{"compound": "4H-SiC", "system": "nearest-neighbor Mg_Si–v_Si pair, 4H polytype, charge +1, spin 3/2, on the quasi-cubic site of Si and the quasi-cubic site of Si, about C1 symmetry", "method": "DD-PBE0 on HSE06 geometries", "remark": "such values missed their lab check; a state with opposed spins is lower; the ground state is unsure; not corrected for spin contamination; values under 150 MHz may be the supercell's", "DSS [MHz]": -945, "magnitude of the zero-field splitting parameter E (spin-spin contribution only) [MHz]": 63}
{"compound": "α-quartz SiO2", "space_group": "P3221", "system": "B on Si's site next to C on O's site, charge -1, spin 1, about C1 symmetry", "method": "DFT-HSE06", "remark": "such values missed their lab check; not corrected for spin contamination", "DSS [MHz]": 23365, "magnitude of the zero-field splitting parameter E (spin-spin contribution only) [MHz]": 159}
{"compound": "C", "space_group": "Fd-3m", "system": "Al on C's site, charge +1, spin 1, about C3v symmetry", "method": "r2SCAN on HSE06 geometries", "remark": "such values missed their lab check; probably depends on the cell's size; not corrected for spin contamination", "DSS [MHz]": 889, "magnitude of the zero-field splitting parameter E (spin-spin contribution only) [MHz]": 0.00}
{"compound": "diamond cubic Si", "space_group": "Fd-3m", "system": "Au on Si's site next to interstitial C, charge 0, spin 3/2, about Cs symmetry", "method": "DFT-HSE06", "remark": "such values missed their lab check; a state with opposed spins is lower; the ground state is unsure; not corrected for spin contamination; values under 150 MHz may be the supercell's", "DSS [MHz]": -328, "magnitude of the zero-field splitting parameter E (spin-spin contribution only) [MHz]": 76}